First-principles data

## Ta5MoN6 (P-6)
DFT-r2SCAN results
unit-cell parameter a: 5.192 angstrom
lattice parameter c: 5.799 angstrom

## YSc4Ir5 (P4/mmm)
DFT-r2SCAN results
unit-cell parameter a: 3.176 angstrom
lattice parameter c: 17.04 angstrom

## Y6RuGa2 (P-62m), (10-10) surface, 20.0 Å thick film
optPBE-vdW results
E_vac − E_F: 3.18 eV

## Ru2PtAl3, film with its surfaces parallel to the (101) planes, parent-cubic {310} orientation, thickness of about 11 Å, with replacement of the outermost aluminum by copper
DFT-HSE06 results
calculated VBM–CBM gap: 0.00 eV